First-principles data

Pd3Be (space group Cmcm)
functional: DFT (PBEsol)
remark: not checked against measurements
squared Drude plasma frequency (ħω_p)² along a: 37.0 eV²
bb component of the squared intraband plasma frequency, (ħω_p,bb)²: 22.7 eV²
square of the intraband plasma energy along the c axis: 17.5 eV²